At the LAK level, tetragonal Sb2H8IBr (space group P4mm, no. 99) (remark: doubtful: it includes the strain energy of another functional's geometry) shows an alloy formation enthalpy from the P4/nmm parent compounds SbH4Br and SbH4I of 5.401 meV/atom.